We ran r2SCAN+U on NiU3O10 (space group P-1) and found that its heat of formation is -3.1 eV per atom.